Crystal & System & Functional & Remark & Segregation energy at the most stable site, relative to a substitutional site in bulk Mo (negative = favorable segregation) [eV] \\
\hline
Ni at the Σ13 (431) symmetric tilt grain boundary about [-111] in bcc Mo & one impurity atom per 1.01 nm² & RPBE & the same calculation in r2SCAN missed its lab check & -0.90 \\